Compound  Symmetry  System  observed  Theory  Calculated energy band gap [eV]
hexagonal Mo2SSe3  P-6m2, no. 187  +1.5% biaxial strain in the (0001) plane  -  PBE+D3(BJ)  0.3
2H-SnS2  P-3m1  -0.8% biaxial strain in the (0001) plane  unstrained SnS2 (2H, P-3m1): band gap 2.2 eV (indirect)  GW (G₀W₀@PBE)  2.2
hexagonal CCaFKO3  P-6m2, no. 187  -2% biaxial strain in the (0001) plane  -  revTPSS  4.9
Mo2SSe2Te  P3m1  +6.75% shear strain between [11-20] and [0001]  -  HSE06  0.8
Ti2Mo2CN  Imm2  +1.6% biaxial strain in the (100) plane  -  PBEsol  0.0
Na2CdGe  F-43m  -  -  r2SCAN+SOC  0.0
tetragonal europium vanadate  I41/amd, no. 141  -  -  PBEsol  0.0
tetragonal O6Sn2TiZr  P4mm, no. 99  -  -  HSE06  2.0